Calculations on 1H-NbS2 monolayer, free-standing, with one top-side S point vacancy and one Y atom (where it lands from above) with rev-vdW-DF2 (remark: the same calculation in r2SCAN+rVV10 missed its lab check) yield a height above the mid-plane of the sheet of 2.51 Å.
Calculations on a Ga atom (bonded to 4 O; 3.38 Å from the defect) at interstitial H (charge -1; as a hydroxyl; nearest metals Ga at 2.4 Å, Zn at 2.5 Å, Zn at 2.9 Å, Zn at 2.9 Å and Ga at 3.1 Å) in a-InGaZnO4 (cooling rate 3 K/ps) with HSE06 on r²SCAN geometries (remark: such values missed their lab check; a learned potential made the glass; metals trap two of the electrons, and in HSE06 such forms are almost never as stable as charge +1) yield a NQCC C_Q for Ga-71 of 8.2 MHz.
With DFT-r2SCAN, we obtain for Sn diffusion by exchange with a vacancy in tetragonal MoSi2 (molybdenum silicide) in I4/mmm (on Si's site, paired with a vacancy of Si) (remark: not checked against measurements; may not be converged with the cell's size) an impurity–vacancy binding energy (positive if attractive) of 0.53 eV.
With HSE06-D3(BJ)//r²SCAN+rVV10, we obtain for the reaction Si4H10(g) → Si2H5* + Si2H5* (dissociative adsorption) at the two atoms of one dimer (bare Si and bare Si) on otherwise H-passivated Si(001)-2×1 surface (2.36 nm² cell) (remark: r2SCAN+rVV10 missed its lab check on barriers; a lower path may exist) a forward reaction barrier from the adsorbed state of 1.07 eV, a transition state energy with respect to the isolated reactants of -0.03 eV, a reverse barrier height Eb,rev of 3.13 eV and an Ea,overall (largest energy increase from any state to a later one) of 1.07 eV.
With DFT-r2SCAN, we obtain for F_{O}–Ti_{Hf} in monoclinic HfO2 (in its lowest form at each charge) (remark: the supercell may bias an open shell's anisotropy; not checked against measurements) a minimum principal component of the elastic dipole tensor for q = 0 (positive = expansive) of -6.0 eV, an intermediate principal elastic dipole component, charge 0 (sign convention: positive = expansive) of -2.7 eV and a largest principal value of the elastic dipole tensor in charge state 0 (positive for lattice expansion) of 0.1 eV.
Calculations on a pristine free-standing hexagonal SiO2 bilayer with one B atom on it with HSE06-D3(BJ) on r²SCAN+rVV10 geometries (remark: barely checked against measurements) yield an Eb (most stable site, vs. free atom, positive when bound) of 0.37 eV.
Calculations on a pair of neutral He and Cs atoms in vacuum (lowest electronic state found, head-on collision, by centre-of-mass energy) with scalar-relativistic Hartree-Fock (remark: not checked against measurements) yield a closest-approach distance at 1000 eV of 0.2946 Å and a closest-approach distance at 3000 eV of 0.1702 Å.
With DFT-r2SCAN, we obtain for an O atom (bonded to 1 In and 3 Zn at 1.91 to 2.16 Å) (the 3rd highest in coupling of 3 such) in amorphous indium zinc oxide with an atomic In:Zn ratio of 1:3 (defect-free, quenched sample 4) (remark: such values missed their lab check; a learned potential made the glass) a ¹⁷O NMR quadrupolar coupling parameter C_Q of -3.01 MHz and a quadrupolar asymmetry of 0.80.
Calculations on a Cl atom (bonded to Al) of intact adsorbed AlCl3 on bare, distorted (100) surface of cubic TaN (coverage 0.65 per nm²) with RPBE ΔSCF on r²SCAN+rVV10 geometries (remark: its lab check passed, but had no case like this; the thin slab distorts; the surface is metastable, as it has a lower form; the slab is probably too thin, so it may be 0.4 eV off) yield a Cl 2p3/2 core-level binding energy (CLBE, Fermi-level reference, aligned to one measured peak) of 200.30 eV.
Calculations on the Si-terminated CoSi2(111) slab with Hf substituted at one Si site 6.1 Å below the surface with RPBE on rescaled rev-vdW-DF2 geometries (remark: the same calculation in rev-vdW-DF2 missed its lab check on pure metals; the thin clean slab is slightly more stable with its upper planes slid) yield a Hf_Si defect formation energy with chemical potentials from solid Hf and solid Si of 0.43 eV.
With PBE0-D3(BJ)//ωB97X-D3(BJ), we obtain for the reaction TiCl2(NH2)(g) + e⁻ → TiCl(NH2)⁺(g) + Cl(g) + 2e⁻ (remark: not checked against measurements) a 0 K thermochemical threshold energy of 11.95 eV.
Calculations on Ti–O bond cleavage in TiF3-OTi(OH)3 (a cluster model of TiO2) by OH⁻ in aqueous solution (3 further explicit waters, etchant at 1 mol/L, hydrolysis) with PBE0-D3(BJ)/SMD//B3LYP-D4 (remark: this method missed its lab check; the change with temperature is unreliable; the metal has fewer neighbors than in many solids, so may react far more easily than its film; the metal may hold too few waters; ωB97M-V's barriers on metals are below measured ones; forms with a further bridge, which can be much lower, were left out) yield a lg(k/s⁻¹) per bond from Eyring theory at 80 °C and c(etchant) = 1 mol/L of 6.8.
Calculations on Mo on Al's site in alpha-AlF3 in R-3c with DD-RSH-CAM yield a ZPL energy for electron capture by the +1 charge state of 8.38 eV, a Franck-Condon shift dFC for capture of an electron by a center of charge +1 of 1.59 eV, an average vibrational quantum for electron capture by a centre of charge +1 of 95 meV, a lower bound on the Huang–Rhys factor S for electron capture in charge state +1 of 16.8, a classical barrier for electron capture by multiphonon emission at a center of charge +1 of 7.23 eV and a peak photon energy emitted if electron capture by the +1 charge state is radiative of 6.79 eV.
Calculations on the gas-phase dissociative ionization e⁻ + OsMe → Os⁺ + CH3 + 2 e⁻ with CCSD(T)//ωB97X-D3(BJ) (remark: not checked against measurements) yield a 0 K thermochemical threshold energy of 10.70 eV.
Calculations on a Ga atom (bonded to 4 O at 1.83 to 1.87 Å) (the 2nd highest in coupling of 4 such) in amorphous In-Ga-Zn-O (In:Ga:Zn = 1:4:1) (defect-free, quenched sample 1) with LAK on r²SCAN geometries (remark: such values missed their lab check; a learned potential made the glass) yield a NQCC C_Q for Ga-71 of 8.4 MHz.
With HSE06 ΔSCF on r²SCAN+rVV10 geometries, we obtain for a Hf atom (bonded to 4 F, and to 2 O of the surface) of intact adsorbed HfF4 on silanol-terminated SiO2 (α-cristobalite, (101) face) with 4.9 single ≡Si–OH sites per nm² (coverage 0.61 per nm²) (remark: not checked against measurements; less sure for a transition metal in a compound) a hafnium 4f7/2 core-electron binding energy shift (ΔCEBE) from Hf bonded to 4 F in gaseous HfF4 of -1.59 eV.